Calculated properties

HSE12s predicts that monoclinic Mg3Cd3SeSTe4 (space group Cm, monoclinic) has a calculated energy band gap of 2.04 eV.
PBEsol+SOC predicts that the rutile vanadium dioxide (101) surface (4.8 Å film) has a density of electronic states g(E) within roughly 0.2 eV on either side of the Fermi level of 0.239 states/eV per atom, a maximum spin magnetic moment on a single atom of 1.030 μB and a largest magnitude of the atomic orbital moment μL of 0.023 μB.
r2SCAN meta-GGA gives the neutral Vac_{Ga} defect in orthorhombic Ru3GaAl2 (space group Cmmm, orthorhombic) (24-atom cell, from the pure elements) a defect formation enthalpy ΔHf of 3.83 eV.
OFR2 gives orthorhombic GaAlNP (space group Pmc2_1, orthorhombic) (remark: doubtful: the gap is so narrow that the bands may be inverted) an electron band mass of 0.26 m_0.